First-principles data

| formula | symmetry | theory | result |
|---|---|---|---|
| AcMn2PaO8 | I-4 | r2SCAN+U | average Bader volume per Mn atom 8.6 Å³; average Bader volume per Ac atom 20.5 Å³; average Bader volume per Pa atom 15.1 Å³; average Bader volume per O atom 13.5 Å³ |
| Sc3Ag4Ge2 | P-62m | r²SCAN | average Bader volume per Sc atom 12.0 Å³; average Bader volume per Ag atom 21.0 Å³; average Bader volume per Ge atom 24.4 Å³ |
| tau-boride Ta2Co21B6 | - | r²SCAN | average Bader volume per Ta atom 12.6 Å³; average Bader volume per Co atom 10.3 Å³; average Bader volume per B atom 7.4 Å³ |
| Ni5Cu7 | Cmmm | r²SCAN | average Bader volume per Ni atom 11.1 Å³; average Bader volume per Cu atom 10.9 Å³ |
| La2CoRu2 | Immm | r²SCAN | average Bader volume per La atom 21.9 Å³; average Bader volume per Co atom 16.3 Å³; average Bader volume per Ru atom 22.6 Å³ |
| Cr2O2ClF | Pmm2 | r2SCAN+U+rVV10 | average Bader volume per Cr atom 8.1 Å³; average Bader volume per O atom 11.8 Å³; average Bader volume per Cl atom 25.8 Å³; average Bader volume per F atom 14.3 Å³ |
| Pd3Pt2Ag3 | Immm | r²SCAN | average Bader volume per Pd atom 15.7 Å³; average Bader volume per Pt atom 17.2 Å³; average Bader volume per Ag atom 14.9 Å³ |
| RhIrPt | I4mm | r²SCAN | average Bader volume per Rh atom 13.2 Å³; average Bader volume per Ir atom 14.6 Å³; average Bader volume per Pt atom 15.5 Å³ |
| IrSbAs | P2_1/c | r²SCAN | average Bader volume per Ir atom 20.1 Å³; average Bader volume per Sb atom 20.9 Å³; average Bader volume per As atom 19.0 Å³ |
| Pr3Co11B4 | P6/mmm | r²SCAN | average Bader volume per Pr atom 17.5 Å³; average Bader volume per Co atom 12.3 Å³; average Bader volume per B atom 8.6 Å³ |
| Sr6Ag5Zn | Cmmm | r²SCAN | average Bader volume per Sr atom 21.6 Å³; average Bader volume per Ag atom 37.9 Å³; average Bader volume per Zn atom 35.8 Å³ |
| Be2NpI8 | C2/m | r2SCAN+rVV10 | average Bader volume per Be atom 2.7 Å³; average Bader volume per Np atom 21.3 Å³; average Bader volume per I atom 48.6 Å³ |
| HfPd9Bi2 | P4/mmm | r²SCAN | average Bader volume per Hf atom 12.4 Å³; average Bader volume per Pd atom 16.8 Å³; average Bader volume per Bi atom 19.1 Å³ |
| RbLiNpBr6 | P-31c | r2SCAN+U | average Bader volume per Rb atom 30.0 Å³; average Bader volume per Li atom 4.0 Å³; average Bader volume per Np atom 19.6 Å³; average Bader volume per Br atom 42.1 Å³ |
| CrRuO4 | Cmmm | r2SCAN+U | average Bader volume per Cr atom 7.2 Å³; average Bader volume per Ru atom 10.1 Å³; average Bader volume per O atom 10.9 Å³ |
| La2Mg3Co2Al | Cm | r²SCAN | average Bader volume per La atom 25.7 Å³; average Bader volume per Mg atom 10.8 Å³; average Bader volume per Co atom 32.0 Å³; average Bader volume per Al atom 22.0 Å³ |
| Sr6Pd3Ga | P2_1/m | r²SCAN | average Bader volume per Sr atom 26.8 Å³; average Bader volume per Pd atom 45.8 Å³; average Bader volume per Ga atom 46.1 Å³ |
| MgPd3As | C2/m | r²SCAN | average Bader volume per Mg atom 5.5 Å³; average Bader volume per Pd atom 18.1 Å³; average Bader volume per As atom 18.3 Å³ |
| RhPtP | F-43m | r²SCAN | average Bader volume per Rh atom 14.9 Å³; average Bader volume per Pt atom 17.6 Å³; average Bader volume per P atom 11.4 Å³ |
| Cs2NbNiS4 | Fddd | r2SCAN+rVV10 | average Bader volume per Cs atom 38.1 Å³; average Bader volume per Ni atom 13.3 Å³; average Bader volume per Nb atom 14.2 Å³; average Bader volume per S atom 33.6 Å³ |
| BaCu3GaS4 | P3221 | r²SCAN | average Bader volume per Ba atom 25.3 Å³; average Bader volume per Cu atom 13.8 Å³; average Bader volume per Ga atom 12.6 Å³; average Bader volume per S atom 24.8 Å³ |
| Mg2Ni3Al | R-3m | r²SCAN | average Bader volume per Mg atom 5.8 Å³; average Bader volume per Ni atom 20.3 Å³; average Bader volume per Al atom 8.9 Å³ |
| NbCu2Zn | P4/mmm | r²SCAN | average Bader volume per Nb atom 15.1 Å³; average Bader volume per Cu atom 13.5 Å³; average Bader volume per Zn atom 12.3 Å³ |
| CaB8O11(OH)4 | P2_1 | r²SCAN | average Bader volume per Ca atom 12.8 Å³; average Bader volume per H atom 1.6 Å³; average Bader volume per B atom 1.4 Å³; average Bader volume per O atom 15.8 Å³ |
| Dy2W3O12 | C2/c | r²SCAN | average Bader volume per Dy atom 13.1 Å³; average Bader volume per W atom 9.8 Å³; average Bader volume per O atom 14.2 Å³ |
| LaCu3Fe4O12 | Im-3 | r2SCAN+U | average Bader volume per La atom 15.9 Å³; average Bader volume per Cu atom 9.0 Å³; average Bader volume per Fe atom 7.3 Å³; average Bader volume per O atom 11.0 Å³ |
| Y6As2Te3Se | C2/m | r2SCAN+rVV10 | average Bader volume per Y atom 16.5 Å³; average Bader volume per As atom 33.8 Å³; average Bader volume per Te atom 40.0 Å³; average Bader volume per Se atom 32.2 Å³ |
| La5Ga4SnSb10 | P1 | r2SCAN+rVV10 | average Bader volume per La atom 23.2 Å³; average Bader volume per Ga atom 19.8 Å³; average Bader volume per Sn atom 26.2 Å³; average Bader volume per Sb atom 33.9 Å³ |
| Ba3CaRu2O9 | P-3m1 | r²SCAN | average Bader volume per Ba atom 22.0 Å³; average Bader volume per Ca atom 10.5 Å³; average Bader volume per Ru atom 9.7 Å³; average Bader volume per O atom 12.6 Å³ |
| CuAuO2 | C2/m | r²SCAN | average Bader volume per Cu atom 8.9 Å³; average Bader volume per Au atom 19.7 Å³; average Bader volume per O atom 11.1 Å³ |
| La2RuPt3Si4 | P-4m2 | r²SCAN | average Bader volume per La atom 19.8 Å³; average Bader volume per Ru atom 19.2 Å³; average Bader volume per Pt atom 23.5 Å³; average Bader volume per Si atom 12.6 Å³ |
| NaPrS2 | R-3m | r²SCAN | average Bader volume per Na atom 9.7 Å³; average Bader volume per Pr atom 19.8 Å³; average Bader volume per S atom 35.1 Å³ |